Simulation summary

- bare W(110) versus methylated amorphous SiO2 (a model of SiOCH), with 2.8 Si-CH3 and 1.4 OH per nm², initial uptake of bis(ethylcyclopentadienyl)ruthenium after the inhibitor (dimethylamino)trimethylsilane (100 Pa; a layer with a one-molecule gap in each cell wherever it stays, which leaves SiOCH with none), precursor at 10 Pa: transition-state theory on r2SCAN+rVV10 (no better than guessing on published processes) (remark: this method missed its lab check on sticking probabilities; first steps on ideal surfaces, not a film's selectivity; one patch of a glass that a learned potential made; the slab may have a lower form; this approach missed its lab check on selectivity; uptake on SiOCH may be too high; uptake on W(110) may be too high) log10 of the uptake rate ratio of W(110) to SiOCH at 250 °C 18.6, log10 of the uptake rate ratio of W(110) to SiOCH at 350 °C 15.6